When Pb4GeCSn2 (space group R3m) is calculated with DFT (r2SCAN), the volume is 32.3 Å³ per atom. We ran PET-OMat-S (machine-learned potential) on rhombohedral NaLi2P (sodium lithium phosphide) (space group R3m, rhombohedral) and found that its energy of formation is -0.55 eV per atom. When orthorhombic Ga5NAs4 (space group Imm2, orthorhombic) is calculated with PET-OMat-S (machine-learned potential) (remark: without LO-TO splitting), the top optical phonon is 534 cm⁻¹. When Pb2Be2SSe3 (space group P3m1) is calculated with B3LYP, the calculated smallest direct gap is 1.708 eV.